DFT results

We ran GGA-PBEsol on La2Al3In [Pmm2] and found that its density of electronic states g(E) within roughly 0.2 eV on either side of the Fermi level is 0.537 states/eV per atom.

We ran GGA-PBEsol on Ag2PdSn [Pm] (uniaxial [100] strain of -0.8%) and found that its density of electronic states g(E) within roughly 0.2 eV on either side of the Fermi level is 0.363 states/eV per atom, its strain energy E_s is 0.307 meV/atom and its uniaxial stress (tension positive) is -0.658 GPa.

We ran rSCAN on NaMoS3 [Pm-3m] and found that its density of electronic states g(E) within roughly 0.2 eV on either side of the Fermi level is 0.505 states/eV per atom.

We ran GGA-PBE on PtCoSi2 [Pmn2_1] and found that its density of electronic states g(E) within roughly 0.2 eV on either side of the Fermi level is 0.217 states/eV per atom.

We ran GGA-PBE on Hf5CN4 [R-3m] (-1.5% biaxial strain parallel to (0001)) and found that its density of electronic states g(E) within roughly 0.2 eV on either side of the Fermi level is 0.274 states/eV per atom, its strain energy E_s is 8.468 meV/atom and its average in-plane stress (tensile positive) is -7.568 GPa.

We ran r²SCAN on W2Mo5 [C2/m] (at 5 GPa) and found that its density of electronic states g(E) within roughly 0.2 eV on either side of the Fermi level is 0.522 states/eV per atom.

We ran GGA-PBEsol on CuZr [Cm] ((100) in-plane biaxial strain of +2.4%, no out-of-plane cell relaxation) and found that its density of electronic states g(E) within roughly 0.2 eV on either side of the Fermi level is 1.026 states/eV per atom, its strain energy E_s is 15.76 meV/atom and its average in-plane stress (tensile positive) is 6.129 GPa.

When Nb2VN3 [Immm] (at 4.5 GPa) is calculated with BLYP, the density of electronic states g(E) within roughly 0.2 eV on either side of the Fermi level is 0.592 states/eV per atom, the spin polarisation of the electronic states near the Fermi level is 37.13 % and the maximum site-projected spin moment is 1.549 μ_B.

When HfZr2WC4 [Cm] (uniaxial [001] strain of +1%) is calculated with TPSS, the density of electronic states g(E) within roughly 0.2 eV on either side of the Fermi level is 0.292 states/eV per atom.

When SrPd2As2 [I4/mmm] (+1% biaxial strain parallel to (001)) is calculated with GGA-PBEsol (remark: doubtful: the k-mesh, or the interpolation on it, may be too coarse), the density of electronic states g(E) within roughly 0.2 eV on either side of the Fermi level is 0.387 states/eV per atom.

When Fe2Pt3Ni3 [P4mm] (uniaxial [001] strain of +2%) is calculated with revTPSS, the density of electronic states g(E) within roughly 0.2 eV on either side of the Fermi level is 0.785 states/eV per atom, the spin polarisation of the electronic states near the Fermi level is -54.56 % and the maximum site-projected spin moment is 3.094 μ_B.

We ran DFT-LDA on CoNiSi4 [R-3m] (uniaxial [0001] strain of +1.5%) and found that its density of electronic states g(E) within roughly 0.2 eV on either side of the Fermi level is 0.179 states/eV per atom, its strain energy E_s is 2.475 meV/atom and its uniaxial stress (tension positive) is 4.246 GPa.